r2SCAN+rVV10 run on α-quartz SiO2(0001) at a coverage of 9.7 F nm⁻², etch step (*O)SiF3 + H(g) → *O• + SiHF3(g) (H• breaking the last Si-O back bond, from the Si side; once the site has reacted with 1 HF), cell area 1.44 nm² (remark: charges from the smooth valence density) finished: partial charge (Bader) on the reacting oxygen at the transition state = -1.19 e, partial charge (Bader) on the reacting silicon at the transition state = 3.19 e, partial charge (Bader) on the reacting hydrogen at the transition state = -0.53 e